Calculated properties

r2SCAN+rVV10 gives RbLiS (space group P4/nmm) a bulk modulus of 29 GPa.
r2SCAN+rVV10 predicts that Tl3BO3 (space group P63/m) has a bulk modulus of 29 GPa.
r2SCAN predicts that Ti3Se4 (space group P63/m) has a bulk modulus of 56 GPa.
r2SCAN+U predicts that Ca2MnTaO6 (space group P21/m) has a bulk modulus of 160 GPa.